Within r²SCAN, Sb4SiSe2S6 [R3m] (remark: doubtful) is found to have an electron effective mass of 0.31 m_0.

Within SOGGA, the (10-10) surface of Hf6Si2P [P-62m] (12.4 Å film) (remark: doubtful: it includes the strain energy of another functional's geometry) is found to have a surface energy of 2.52 J/m2.